formula; symmetry; case; functional; remark; result
InP; F-43m; in compression along [110], other stresses relaxed; r²SCAN; "not checked against measurements; in r2SCAN an instability sets in before the peak"; "ideal compressive strength (first peak of the true stress) 23.8 GPa; engineering compressive strain at the peak stress 19 %; ratio of the ideal strength to the Young's modulus 0.258"
a shorted capacitor of wurtzite AlN (0001) between Cu(001) electrodes; -; 8 cation planes thick, fcc Cu strained to fit the film, abrupt single-domain model; r2SCAN+rVV10; "this method missed its lab check; the electrode is strained by up to 6.4%; includes any change in the interface's bonding"; "change in the electron barrier on polarization switching (pointing away from the electrode minus toward it) 0.87 eV; change in the electron barrier on polarization switching (pointing away from the electrode minus toward it, scaled to a thick film) 0.90 eV; effective screening length 0.029 Å"
Ru(CH2CHCH2)2 on the (0001) surface of ruthenium; -; -; r2SCAN+rVV10//rev-vdW-DF2; the same calculation in rev-vdW-DF2 missed its lab check; formation energy (against Ru(s), CH4(g) and H2(g)) 4.98 eV
CF adsorbed on silanol-terminated α-quartz SiO2(0001), 9.7 geminal Si–OH nm⁻²; -; coverage 0.70 per nm², reacted: CHOF (with OH from the surface, on Si); r2SCAN+rVV10; "this method missed its lab check; other products may be lower"; reactive adsorption energy from the gas (negative if exothermic) -1.84 eV